According to r2SCAN+rVV10, a shorted capacitor of polar (Pca21) HfO2 (001) between Si-ended CoSi2(001) electrodes (8 cation planes thick, fluorite-type CoSi2 strained to fit the film, abrupt single-domain model, polarization counted from cubic fluorite) (remark: not checked against measurements; the electrode is strained by up to 5.6%) has an electric field across the film thickness (negative when opposing the polarisation) of -0.2 MV/cm.
At the r2SCAN+rVV10 level, a short-circuited Ru(0001)/HfO$_2$(001)/Ru(0001) capacitor with a polar Pca2_1 film (8 cation layers, hexagonal close-packed Ru strained into lattice match with the film, sharp-interface monodomain model, P relative to Fm-3m fluorite) (remark: not checked against measurements; the electrode is strained by up to 6.4%) shows an electric field across the film thickness (negative when opposing the polarisation) of 2.8 MV/cm.
According to PBEsol on r2SCAN+rVV10 geometries, the TiN/o-Hf$_{0.5}$Zr$_{0.5}$O$_2$/TiN stack in short circuit ((001)-oriented Pca2_1 film, Ti-terminated (111) electrodes) (ordered-alloy film 8 cation planes thick, rock-salt TiN strained to match it, abrupt single-domain model, polarization from the cubic fluorite reference, top interface with Pt taking the metal sites of the electrode's first plane, P pointing away from the top interface) (remark: not checked against measurements; an electrode reconstructed; the film became distorted at an interface) has an electric field across the film thickness (negative when opposing the polarisation) of -10.6 MV/cm.
At the RPBE on r2SCAN+rVV10 geometries level, a short-circuited Al(110)/Hf$_{0.5}$Zr$_{0.5}$O$_2$(001)/Al(110) capacitor with a polar Pca2_1 film (8-cation-layer film, cation-ordered, fcc Al electrodes strained to the film's lattice, monodomain, sharp interfaces, polarization referenced to the cubic fluorite phase) (remark: not checked against measurements; the electrode is strained by up to 6.9%; an electrode reconstructed) shows an electric field across the film thickness (negative when opposing the polarisation) of 2.3 MV/cm.
According to TASK on r2SCAN+rVV10 geometries, a short-circuited W(110)/Hf$_{0.5}$Zr$_{0.5}$O$_2$(001)/W(110) capacitor with a polar Pca2_1 film (8 cation planes thick, ordered alloy, bcc W strained to fit the film, abrupt single-domain model, polarization counted from cubic fluorite, with 1/2 O removed for each outermost cation at its top interface, polarized toward the top interface) (remark: not checked against measurements) has an electric field across the film thickness (negative when opposing the polarisation) of -2.2 MV/cm.
According to RPBE on r2SCAN+rVV10 geometries, a short-circuited Mo(110)/Hf$_{0.5}$Zr$_{0.5}$O$_2$(001)/Mo(110) capacitor with a polar Pca2_1 film (8 cation planes thick, ordered alloy, bcc Mo strained to fit the film, single domain, polarization counted from cubic fluorite, with Sn in place of all the outermost cations at its top interface, polarized away from the top interface) (remark: not checked against measurements; an interface reacted) has an electric field across the film thickness (negative when opposing the polarisation) of -4.8 MV/cm.
According to TASK on r2SCAN+rVV10 geometries, a wurtzite Al$_{0.67}$Sc$_{0.33}$N(0001) thin-film capacitor with its top and bottom Pt(111) electrodes shorted together (8 cation monolayers, zigzag cation ordering, fcc Pt electrodes strained to the film's in-plane lattice, abrupt single-domain, electrode metal of the first plane at the top interface swapped for W, P pointing from the top interface toward the bottom one) (remark: not checked against measurements) has an electric field across the film thickness (negative when opposing the polarisation) of 10.1 MV/cm.
At the PBEsol on r2SCAN+rVV10 geometries level, a short-circuited asymmetric capacitor of tetragonal BaTiO$_3$ (001) (P4mm) on SrRuO$_3$(001) with SrO termination, topped by Pt(001) (17-cation-plane film with TiO$_2$ terminations, cubic-perovskite SrRuO$_3$ and fcc Pt matched to the film in-plane lattice, sharp interfaces, single domain, P pointing toward the bottom interface after spontaneously switching from the opposite state) (remark: not checked against measurements; sensitive to spin; a band edge is near the Fermi level in r2SCAN+rVV10, so carriers may spill into the film) shows an electric field across the film thickness (negative when opposing the polarisation) of -0.8 MV/cm.
At the TASK on r2SCAN+rVV10 geometries level, a shorted Hf$_{0.5}$Zr$_{0.5}$O$_2$-based FeCAP (Pca21 phase, (111) orientation) with Ir(111) electrodes (6 cation planes thick, ordered alloy, fcc Ir strained to fit the film, abrupt single-domain model, polarization counted from cubic fluorite, with 1/2 O removed and 1/2 N added for each outermost cation at its top interface, polarized toward the top interface) (remark: not checked against measurements) shows an electric field across the film thickness (negative when opposing the polarisation) of -2.8 MV/cm.
According to TASK on r2SCAN+rVV10 geometries, the TiB$_2$/o-Hf$_{0.5}$Zr$_{0.5}$O$_2$/TiB$_2$ stack in short circuit ((001)-oriented Pca2_1 film, B-terminated (0001) electrodes) (ferroelectric: ordered alloy, 8 cation layers, single domain, electrodes: AlB$_2$-type TiB$_2$ strained to the ferroelectric, interfaces: abrupt, polarization reference: cubic fluorite) (remark: not checked against measurements) has an electric field across the film thickness (negative when opposing the polarisation) of 6.3 MV/cm.
At the RPBE on r2SCAN+rVV10 geometries level, a shorted capacitor of tetragonal (P4mm) BaTiO3 (001) on SrO-ended SrRuO3(001) and under TiN(001) (17 cation planes thick, ending in TiO2, cubic perovskite SrRuO3 and rock-salt TiN strained to fit the film, abrupt single-domain model, polarized away from the top interface, reached by spontaneous reversal from the opposite polarity) (remark: not checked against measurements; the top electrode is strained by up to 6.1%; sensitive to spin; carriers spilled into the film in r2SCAN+rVV10, so barriers and fields reflect a pinned band edge, not the interface) shows an electric field across the film thickness (negative when opposing the polarisation) of 0.1 MV/cm.
At the TASK on r2SCAN+rVV10 geometries level, a short-circuited Mo(110)/HfO$_2$(001)/Mo(110) capacitor with a polar Pca2_1 film (8 cation planes thick, bcc Mo strained to fit the film, abrupt single-domain model, polarization counted from cubic fluorite, with 1/2 O added and 1/2 H added for each outermost cation at its top interface, polarized away from the top interface) (remark: not checked against measurements) shows an electric field across the film thickness (negative when opposing the polarisation) of 2.2 MV/cm.